Calculated properties

When tetragonal Sr2CoO3Cl (I4mm) is calculated with r2SCAN+U, the formation energy is -2.39 eV/atom.
We ran PBE on monoclinic BaNdON (P2_1/c) (remark: 4f levels left out) and found that its calculated band gap is 1.25 eV.
We ran r2SCAN+rVV10 on monoclinic NaN3 and found that its volume is 13.5 Å³/atom.
When rhombohedral PmHO (R-3m) is calculated with HSE06 (remark: 4f levels left out), the calculated band gap is 3.94 eV.
We ran r2SCAN linear response, mean field on hexagonal Ba2CrRuO6 (P6_3mc) (transition: Curie) and found that its mean-field Curie temperature by linear response is 995 K.
When trigonal LaTiTaO6 (P-31c) is calculated with HSE06, the net magnetic moment is 0.00 μB/atom.
We ran r2SCAN+U on tetragonal Tl2CoPdF6 (P4/mmm) and found that its formation energy is -1.95 eV/atom.
We ran r2SCAN on tetragonal MnIr4Zn2Sn (P4/mmm) and found that its volume is 14.4 Å³/atom.
We ran optB86b-vdW on monoclinic TeBr (C2/m) and found that its density is 5.26 g/cm³ and its energy above competing phases is 7 meV/atom.
When Re4B3 (Pnma) is calculated with r2SCAN, the net magnetic moment is 0.00 μB/atom.
We ran G0W0 with the Bethe-Salpeter equation (from r2SCAN) on LiBaH3 (Pm-3m) and found that its energy of the lowest direct exciton by G0W0 and the Bethe-Salpeter equation is 4.45 eV and its calculated binding energy of the exciton that the optical gap counts is 0.19 eV.
We ran r2SCAN+D4 on GeAsTe (R-3m) and found that its formation energy is -0.03 eV/atom.
When tetragonal Rb2In3 (I4/mmm) is calculated with r2SCAN, the density is 4.49 g/cm³, the energy above competing phases is -11 meV/atom and the cohesive energy is 2.01 eV/atom.
We ran r2SCAN+rVV10 on tetragonal TlCu4Br5 (I-4) and found that its volume is 25.3 Å³/atom.
We ran r2SCAN on orthorhombic NbVB (Cmcm) and found that its volume is 12.2 Å³/atom.
We ran r2SCAN+rVV10 on Ba3PdSe5 (P21/m) and found that its density is 5.45 g/cm³, its energy above competing phases is 79 meV/atom and its cohesive energy is 4.36 eV/atom.